According to r²SCAN, GaZn2PtSr in #44 has a product of resistivity and electron mean free path along the least favourable axis of 20.2 ×10⁻¹⁶ Ω m².

At the r²SCAN level, InVSc2C in #123 shows a product of resistivity and electron mean free path along the least favourable axis of 39.6 ×10⁻¹⁶ Ω m² and a transport spin polarisation of 61 %.

At the r²SCAN level, Ba2CuO4 in I4/mmm shows a product of resistivity and electron mean free path along the least favourable axis of 116 ×10⁻¹⁶ Ω m².

At the r²SCAN level, La2Au3ZnGe4 in P-4m2 shows a product of resistivity and electron mean free path along the least favourable axis of 38.8 ×10⁻¹⁶ Ω m².

According to r²SCAN, CuSrGe in #109 has a product of resistivity and electron mean free path along the least favourable axis of 20.9 ×10⁻¹⁶ Ω m².

At the r²SCAN level, Cu2La3SrO8 in #38 shows a product of resistivity and electron mean free path along the least favourable axis of 825 ×10⁻¹⁶ Ω m² and a transport spin polarisation of -100 %.

At the r²SCAN+U level, Fe2YBa3O8 in #164 shows a product of resistivity and electron mean free path along the least favourable axis of 63.1 ×10⁻¹⁶ Ω m² and a transport spin polarisation of 100 %.

At the r²SCAN level, Ba2Sr3Si4 in P21/c shows a product of resistivity and electron mean free path along the least favourable axis of 144 ×10⁻¹⁶ Ω m² and a transport spin polarisation of -15 %.